1. Cu2InGaO4 (space group P-3m1, No. 164): PW91 electron effective mass 0.45 m₀
2. Zn3SeTe2 (space group P3m1, No. 156), (0001)-plane biaxial strain: +2%: r2SCAN+rVV10 electron effective mass 0.13 m₀
3. Sr2ZrSnO6 (space group I4/m, No. 87): LAK electron effective mass 0.55 m₀
4. Sr2ZrTiO6 (space group I4/m, No. 87), uniaxially strained by -2.25% along [110], zero transverse strain: rev-vdW-DF2 (remark: doubtful) electron effective mass 0.77 m₀